DFT results

| Formula | Space group | Method | Incompressibility [GPa] |
|---|---|---|---|
| Ge2S3Se | P3m1 | PET-OMAD-S+D3(BJ) (machine-learned potential) | 49 |